rev-vdW-DF2 predicts that an ordered monolayer of the thiol C6H6S (R-SH → RS* + H*, R = phenyl, H* on a surface anion) on bare rutile SnO2(110) (remark: not checked against measurements; sensitive to the slab's thickness; a small difference, which magnifies errors) has an incremental reaction energy per added molecule (2.33 → 3.11 nm⁻², negative if exothermic) of -1.2 eV and an incremental reaction energy per added molecule (3.11 → 4.66 nm⁻², negative if exothermic) of -0.5 eV.

LAK on r2SCAN geometries predicts that an O atom (bonded to 1 In and 2 Ga; 2.81 Å from the defect) at an O vacancy with one H 2.6 Å away (charge -1; as H on metal; the missing O was bonded to 1 In, 1 Ga and 1 Zn; the metals nearest to the vacant site are In at 1.5 Å, Ga at 1.6 Å, Ga at 2.6 Å, Ga at 3.5 Å and Ga at 3.6 Å) in InGaZnO4 in the amorphous state (remark: such values missed their lab check; a learned potential made the glass; the structure isn't a minimum in HSE06; metals trap two of the electrons, and in HSE06 such forms are almost never as stable as charge +1) has a C_Q(¹⁷O) of 3.17 MHz.

r2SCAN+rVV10 predicts that the band of the scissor of NH2 bonded to Mo and N (one mode per cell) at the reacting site after the step N2H4 → NHNH2* + H* (N2H4 dissociates at a bond to H) on adsorbate-free Mo(110) (simulation cell of 1.1 nm²) (remark: such values missed their lab check in r2SCAN+rVV10; the product may have lower forms) has a vibrational frequency in the harmonic approximation of 1595 cm⁻¹ and a harmonic wavenumber after deuteration (H → D) of 1173 cm⁻¹.

DFT-r2SCAN gives the point defect Sr_In in bixbyite In2O3 (Wyckoff 8a site, 6-fold coordinated by O, mean neighbour distance 2.18 Å) a QTAIM charge of the Sr atom with the defect in the +1 charge state of 1.61 e and a QTAIM charge of the Sr atom with the defect in the -1 charge state of 1.59 e.

r2SCAN+rVV10 gives the reaction N-InMe(NH2)* + NH3 → N-In(NH2)2* + CH4 (co-reactant's ligand exchange; following N-H* + InMe3 → N-InMe2* + CH4 and then N-InMe2* + NH3 → N-InMe(NH2)* + CH4; the grafted In is bonded to one N and two NH2 of the surface) on β-Si3N4(0001) terminated with 6.0 NH2 and 6.0 NH groups per nm² (simulation cell of area 1.50 nm²) a length of the new indium–nitrogen bond in the reaction product of 2.12 Å.

DFT-HSE06 predicts that Cu_i–Zr_Si in low quartz (SiO2) (charge 0, spin 1/2, about C1 symmetry, nucleus: Cu with 3 O at 2.13 to 2.44 Å and 1 Zr at 2.61 Å, part of the defect and with the most spin) (remark: this charge is never the stable one) has a Voronoi atomic spin population ρ of 0.421 electrons, a net s-electron spin within the atom's projector augmented-wave sphere of 0.151 electrons, a N_p↑ − N_p↓ in the atom's PAW sphere of 0.023 electrons and a d-orbital spin population in the atom's PAW sphere of -0.051 electrons.

DFT-r2SCAN gives substitutional Ti (Si site) at the (011) twin boundary of NiSi in the MnP structure (boundary loaded with 1.51 solute atoms per nm²) (remark: the solute's site lies off the boundary plane) a minimum Ti-Ni distance of 2.37 Å, a minimum Ti-Si distance of 2.70 Å, a Bader-analysis charge state of the titanium solute (negative = electrons gained) of 1.46 e and a Δδ_n (normal expansion, relative to clean GB) of 0.10 Å.

r2SCAN-D4//ωB97X-D3(BJ) predicts that the gas-phase abstraction Co(Me-amd)2 + CH3 → Co(CH3NC(CH2)NCH3)(Me-amd) + CH4 (Me-amd: N,N'-dimethylacetamidinate) (remark: the same calculation in ωB97M-V missed its lab check on transition metals' reaction enthalpies; a ground state's spin is unsure) has a reaction enthalpy ΔH_r (298 K) of -33.2 kJ/mol.

r2SCAN+rVV10 gives the (11-20) 180° domain wall in wurtzite Al0.750Lu0.250N (armchair inversion domain boundary, single random configuration of 240 sites) (remark: not checked against measurements) an E_DW of 265 mJ/m² and an average domain wall migration barrier per unit area for a one-step advance of a flat wall of 198 mJ/m².

PBEsol ΔSCF on r2SCAN+rVV10 geometries gives a C atom (bonded to 3 H and Si; one of 2 alike) of intact adsorbed SiMe2(NMe2)2 on clean m-HfO2(001) (at a coverage of 0.95/nm²) (remark: not checked against measurements; the surface is metastable, as it has a lower form; a bond of the surface opens) a carbon 1s core-level shift (CLS) vs. the C atom with 3 H and one Si as nearest neighbours in the free SiMe2(NMe2)2 molecule of 0.39 eV.

PBEsol on rescaled r2SCAN geometries predicts that an unsupported 1.43-nm-thick nanosheet with (112) faces, made of Pt2Si (space group #139) (conduction along [1-10] at 300 K, 7 atomic planes thick) (remark: not checked against measurements) has a ballistic electrical conductance per unit transverse length of 7.44 G₀/nm, a ballistic Landauer conductance per cross-sectional area G/A of 0.406 ×10¹⁵ S/m², a ballistic conductance per area normalized to the bulk value of 0.750 and a CRTA conductivity divided by the bulk value at identical τ of 0.467.

LAK on r2SCAN geometries gives an In atom (neighbours O at 2.03, 2.04, 2.04 and 2.08 Å; H at 2.20 Å; nearest metal Zn at 3.08 Å; 2.2 Å from the defect) at interstitial H (charge 0; as H on metal; nearest metals Zn at 1.8 Å, In at 2.2 Å, In at 2.8 Å, In at 3.0 Å and Zn at 3.1 Å) in amorphous In-Zn oxide (In:Zn = 5:1) (remark: a learned potential made the glass; the structure isn't a minimum in HSE06; this form is never the stable one in HSE06) a s-channel spin population in the atom's projector augmented-wave sphere of -0.008 electrons, a n_p↑ − n_p↓ within the atomic PAW sphere of -0.010 electrons and a d-projected spin population within the atomic PAW sphere of 0.006 electrons.